Simulation summary

[r²SCAN] (001) NbMo7 surface in P4/mmm, terminated by half a plane of NbMo over 2 Mo: scalar surface stress ½ Tr f (positive if tensile) = 2.1 N/m
[r²SCAN] (0001) MnFeGe surface in P-3m1, terminated by half a plane of Mn over Ge: scalar surface stress ½ Tr f (positive if tensile) = 1.5 N/m
[r2SCAN+rVV10] (101) AgCuSnTe3 surface in P2_1/m, terminated by Sn over Te: scalar surface stress ½ Tr f (positive if tensile) = 0.3 N/m
[r²SCAN] (111) cubic Laves phase HfCr2 surface, terminated by half a plane of Cr over Hf: scalar surface stress ½ Tr f (positive if tensile) = -0.4 N/m
[r2SCAN+rVV10] (100) ZnBeTe2 surface in Pmn2_1, terminated by ZnBeTe2 over ZnBeTe2: scalar surface stress ½ Tr f (positive if tensile) = 0.3 N/m
[r²SCAN] (100) SmCo2In surface in Pmma, terminated by half a plane of Co over SmCoIn: scalar surface stress ½ Tr f (positive if tensile) = 1.9 N/m
[r²SCAN] (10-11) NiAs-type niobium monosulfide surface, terminated by half a plane of Nb over S: scalar surface stress ½ Tr f (positive if tensile) = 0.0 N/m
[r²SCAN] (100) YRhGe surface in Pnma, terminated by half a plane of Y over Rh: scalar surface stress ½ Tr f (positive if tensile) = 1.9 N/m
[r²SCAN] (001) Sr2Cu(AsO4)2 surface in C2/m, terminated by O over O and Sr: scalar surface stress ½ Tr f (positive if tensile) = 0.7 N/m
[r²SCAN] (101) CaNi2As2 surface in I4/mmm, terminated by half a plane of Ca over Ni: scalar surface stress ½ Tr f (positive if tensile) = 0.7 N/m
[r²SCAN] Y4C7 in P21/c, (010) surface, ending in Y over Y and C: scalar surface stress ½ Tr f (positive if tensile) = -0.6 N/m
[r²SCAN] (101) Y2SiSe surface in I4_1/amd, terminated by YSe over YSi: scalar surface stress ½ Tr f (positive if tensile) = 0.6 N/m
[r²SCAN] SbP2O6 in Cmcm, (100) surface, ending in half a plane of Sb over 2 O: scalar surface stress ½ Tr f (positive if tensile) = 0.8 N/m
[r²SCAN] (101) LaCoAl4 surface in Pmma, terminated by half a plane of Al over La: scalar surface stress ½ Tr f (positive if tensile) = 1.9 N/m
[r²SCAN] (11-20) ZnMnS2 surface in P3m1, terminated by ZnMnS2 over ZnMnS2: scalar surface stress ½ Tr f (positive if tensile) = 0.2 N/m
[r²SCAN] (110) La5Co2 surface in C2/c, terminated by La over Co: scalar surface stress ½ Tr f (positive if tensile) = 0.3 N/m
[r²SCAN] (0001) Ba2CaPt7B2 surface in R-3m, terminated by half a plane of Pt over Ba: scalar surface stress ½ Tr f (positive if tensile) = 2.9 N/m
[r2SCAN+U] TiVO3 in R-3, (01-12) surface, ending in O over O and TiV: scalar surface stress ½ Tr f (positive if tensile) = 0.0 N/m
[r²SCAN] YCo2B2 in I4/mmm, (101) surface, ending in B over Co: scalar surface stress ½ Tr f (positive if tensile) = 1.1 N/m
[r²SCAN] (100) Tm2Au2In surface in P4/mbm, terminated by half a plane of In over Au: scalar surface stress ½ Tr f (positive if tensile) = 2.0 N/m
[r²SCAN] (01-12) La2Zn17 surface in R-3m, terminated by half a plane of Zn over La: scalar surface stress ½ Tr f (positive if tensile) = 1.0 N/m
[r2SCAN+U] (100) monoclinic tungsten dioxide surface, terminated by O over W: scalar surface stress ½ Tr f (positive if tensile) = 5.4 N/m
[r²SCAN] (110) SrIr4B4 surface in P4_2/n, terminated by half a plane of Sr over B: scalar surface stress ½ Tr f (positive if tensile) = 2.3 N/m
[r²SCAN] Cu2CdSiSe2S2 in C2, (101) surface, ending in Cu2CdSiSe2S2 over Cu2CdSiSe2S2: scalar surface stress ½ Tr f (positive if tensile) = 0.4 N/m